potassium bismuth double tungstate (C2/c)
functional: r2SCAN meta-GGA
average Bader volume of K: 19.3 Å^3
average Bader volume of Bi: 16.5 Å^3
average Bader volume of W: 9.2 Å^3
average Bader volume of O: 13.9 Å^3